Simulation summary

r2SCAN predicts that Hf₃PdAl₃ [Cmcm] has an enthalpy of formation of -0.5 eV per atom. r2SCAN+U predicts that Li₄FeO(PO₄)₂ [C2/m] has an enthalpy of formation of -2.3 eV per atom. r2SCAN predicts that Ir₁₁Zn₆B₅ [Pmm2] has an enthalpy of formation of -0.3 eV per atom. r2SCAN+rVV10 predicts that Cs₂CdI₂Cl₂ [I4/mmm] has an enthalpy of formation of -1.7 eV per atom.